DFT results

Q: What does r²SCAN+D3(BJ) give for PtSSe (P-3m1) (P-3m1 order with 12% unlike pairs) (remark: doubtful: it includes the strain energy of another functional's geometry)?
A: The formation energy is -0.46 eV per atom.

Task: estimate the GGA-PBEsol result for Bi2RuFeO6 (C2/m).
Answer: formation energy -1.03 eV per atom

Q: What does DFT-LDA give for Ca2TiRuO6 (P4/mmm)?
A: The formation energy is -2.79 eV per atom.

Task: estimate the TPSS result for ordered Hf0.25Ti0.75Si (Pmmm) (remark: doubtful: it includes the strain energy of another functional's geometry).
Answer: formation energy -0.56 eV per atom